{"formula": "trigonal ordered Ba₀.₅Sr₀.₅Fe₂O₄", "sg": "P3̄1m, trigonal", "xc": "r2SCAN+U", "maximum spin moment within an atomic sphere [μB]": 3.65, "avg. spin splitting (VBM − 1 eV to VBM) [eV]": 0.014, "average spin splitting within 1 eV above the conduction band minimum [eV]": 0.007, "relative energy of the lowest-lying non-altermagnetic spin structure (lowest altermagnet taken as zero) [meV per magnetic atom]": 0.1}
{"formula": "RaHfS3", "sg": "Pm-3m", "xc": "r2SCAN+rVV10 shifted to the HSE06 gap", "direct optical absorption coefficient α at λ = 589 nm [per μm]": 5.1, "ideal PCE at 0.5 μm absorber thickness (direct transitions only) [%]": 19.2}